Calculated properties

HSE06 predicts that a neutral missing Ti atom in TiAgCu₄ in F4̄3m, No. 216 (supercell of 24 atoms) has a DOS within ~0.4 eV of E_F of 0.421 states/eV per atom.
PBEsol gives a neutral Co antisite on the Pd site in Zr₄CoPd in P4/mcc, No. 124 (supercell of 24 atoms) a DOS within ~0.4 eV of E_F of 1.203 states/eV per atom.
HSE06 gives SrScPt₂Zn in I4̄m2, No. 119 a DOS within ~0.4 eV of E_F of 0.434 states/eV per atom.
r2SCAN+D3(BJ)-ATM+SOC predicts that a N-for-O substitution (next to 1 Nb) in NbMoO₅ in P4/nmm, No. 129 (on 1 of 20 sublattice sites) has a DOS within ~0.4 eV of E_F of 0.267 states/eV per atom.
LDA predicts that TiMoAl₄ in I4̄m2, No. 119 has a DOS within ~0.4 eV of E_F of 0.648 states/eV per atom.
MGGAC predicts that TaW₆Mo in Cmmm, No. 65 has a DOS within ~0.4 eV of E_F of 0.367 states/eV per atom.
r2SCAN predicts that a neutral Rh-on-Cr antisite in CrIr2Rh in I4/mmm (32-atom cell) has a DOS within ~0.4 eV of E_F of 0.986 states/eV per atom, a near-E_F spin polarization of 6.68 %, a cell spin magnetic moment of 11.23 μB and a maximum local spin moment of 2.272 μB.
SCAN gives TaSiGe₂ in P4̄m2, No. 115 a DOS within ~0.4 eV of E_F of 0.700 states/eV per atom.